Simulation summary

Task: estimate the DFT (r2SCAN) result for platinum at the [1-10] tilt Σ3 (112) symmetric coincidence-site-lattice grain boundary in BCC Mo (solute at the Mo site with the most free volume, 1 atom per 0.73 nm²) (remark: this method missed its lab check).
Answer: segregation energy from a substitutional site in bulk Mo (negative if bound) -0.57 eV